formula	space group	theory	result
VCaSeO6	P-31c, No. 163	r²SCAN	θ$_{CW}$ -82 K
Ba3Fe2ZrO9	P-3m1	r2SCAN+U	plasma frequency 1.37 eV; rms electron group velocity at E$_{F}$ 3.35 ×10⁵ m/s; ρ$_{0λ}$ product 96.8 ×10⁻¹⁶ Ω m²; lowest plasma frequency ω$_{p}$ 1.30 eV; maximum plasma frequency 1.41 eV; ρ × λ (best axis) 92.2 ×10⁻¹⁶ Ω m²